DFT results

PET-OMAD-S (machine-learned potential) run on thallium bismuth sulfide (R-3m) finished: second-order elastic constant C44 = 28.98 GPa, Hill-averaged Poisson ratio = 0.284, longitudinal sound speed in the polycrystalline material = 3.077 km/s, transverse wave speed c_T in a polycrystalline solid = 1.691 km/s, θ_D^el = 189.3 K
mBJ run on Li2O (Fm-3m) finished: electron band mass = 0.80 mₑ
DFT (PBEsol) run on IrRhPt2 (P3m1) finished: bulk modulus B_0 = 308 GPa
PET-OMAD-S (machine-learned potential) run on InAl2P2As (P3m1) (remark: without LO-TO splitting) finished: highest optical phonon frequency at Γ = 413 cm-1
GFN1-xTB (tight binding) run on GeSi2 (P3m1) finished: volume per atom = 22.7 Å³ per atom
DFT (LDA) run on YNi2Si2 (I4/mmm), at the lattice parameters of YPd2Si2 finished: average DOS within approximately ±0.2 eV of the Fermi level = 0.668 states/eV per atom
DFT (PBEsol) run on delafossite copper gallium oxide (R-3m) finished: second-order elastic constant C44 = 29.83 GPa, Hill-averaged Poisson ratio = 0.336, longitudinal sound speed in the polycrystalline material = 6.297 km/s, transverse wave speed c_T in a polycrystalline solid = 3.129 km/s, θ_D^el = 470.9 K
DFT (r2SCAN) run on TiV2CN2 (P-6m2) finished: net magnetization = 0.31 μ_B/atom